DFT results

At the r²SCAN+SOC level, the (001) surface of ZrRh8Sb2 (Immm) (18.2 Å film) shows a work function φ of 4.8 eV.
According to HSE, La substituting for Mg (site 2 of 2) in Mg3Zn4O7 (Imm2) (1 in 6) (remark: doubtful: it includes the strain energy of another functional's geometry) has a substitution energy of 0.4 eV.
According to SevenNet-l3i5 (machine-learned potential), Pb4Cd3S3Se4 (Cm) has a volume of 26 Å³/atom.
At the GW (G0W0 from PBE) level, a substitutional As impurity at the P site in Rb2K2HgP2 (R-3m) (1 of 8 replaced) shows a computed largest energy gap near the Fermi level of 1.482 eV and a computed HOMO-LUMO gap of 1.482 eV.
At the r²SCAN level, the (11-20) NaAg2TlSe2 surface (P-3m1) (8.9-Å-thick slab) shows a surface energy σ of 0.4 J/m^2.
According to GGA-PBEsol, a neutral missing Sn atom in PtCuZn3Sn2 (P63/mmc) (calculated in a cell of 42 atoms) has a DOS near EF (about ±0.4 eV) of 0.271 states/eV per atom.
According to HSE, the (0 1 0) TiRh6Al5 surface (Cmmm) (6.3-Å-thick slab) has a computed electronic band gap of 0.0 eV.
At the PET-OMat-S (machine-learned potential) level, the (11-20) RuCo3Cu surface (R3m) (5.1-Å-thick slab) shows a surface energy σ of 2.3 J/m^2.
At the rVV10 level, a neutral missing S atom (site 6 of 6) in TaMoS3Te (Pm) (24 atoms per supercell, pure elements as reference) shows a formation energy of 3.1 eV.
At the DFT-LDA level, a neutral In-on-Bi antisite defect in InAuCuBi (P3m1) (36 atoms per supercell, pure elements as reference) (remark: doubtful: it includes the strain energy of another functional's geometry) shows a formation energy of -0.2 eV.
According to PET-OMAD-S (machine-learned potential), the (1 1 0) Sc4HfRu surface (P4/mmm) (4.5-Å-thick slab) has a surface energy σ of 1.2 J/m^2.
According to RPA@r²SCAN, TaV3B4 (Cm) has a mixing energy relative to TaB and VB in the Cmcm structure of 31.03 meV/atom.
At the r²SCAN level, a neutral Al-on-In antisite defect in ScIn2AlN4 (R-3m) (32 atoms per supercell, pure elements as reference) shows a formation energy of -2.3 eV.
According to GGA-PBEsol, CaPbSn2Te3S (C2/m) (remark: doubtful: the cell and its end members may not have kept one structure) has a mixing energy relative to CaPbSn2Te4 and CaPbSn2S4 in the Imma structure of 62.64 meV/atom.
According to optB88-vdW, Fe substituting for Si in orthorhombic ZnSiN2 (Pna21) (1 in 8) (remark: doubtful) has a computed largest energy gap near the Fermi level of 0.804 eV.
According to SevenNet-l3i5 (machine-learned potential), the (0 1 0) SrPtZn surface (Pnma) (6.7-Å-thick slab) has a surface energy σ of 0.6 J/m^2.